First-principles data

T2-Al2MgC2 (space group #164), (11-20) in-plane biaxial strain of -2.4%
functional: DFT (LDA)
E_strain: 13.42 meV/atom
direction-averaged in-plane stress σip (positive for tension): -8.236 GPa